First-principles data

Formula & Symmetry & System & Method & Remark & Result \\
\hline
CaZnGe & P$\bar{6}$2m, No. 189 & (10$\bar{1}$0)-oriented surface, 17.9 Å thick & BEEF-vdW & - & electronic density of states near the Fermi level (within about 0.2 eV) 0.208 states/eV per atom \\
BaAgF$_{6}$ & R$\bar{3}$m, No. 166 & (11$\bar{2}$0)-oriented surface, 3.8 Å thick & v2-sregTM & - & electronic density of states near the Fermi level (within about 0.2 eV) 0.309 states/eV per atom \\
CaY$_{2}$O$_{2}$ & I4/mmm, No. 139 & - & PBEsol & - & electronic density of states near the Fermi level (within about 0.2 eV) 0.657 states/eV per atom; G$_{VRH}$ 23.74 GPa; E$_{VRH}$ 59.95 GPa; elastic constant C$_{11}$ 103.3 GPa; elastic constant C$_{12}$ 23.30 GPa; elastic constant C$_{13}$ 20.49 GPa \\
Pt$_{7}$Ga$_{2}$Sn & I4/mmm, No. 139 & (100)-oriented surface, 4.0 Å thick & HSE06 & doubtful & electronic density of states near the Fermi level (within about 0.2 eV) 0.274 states/eV per atom \\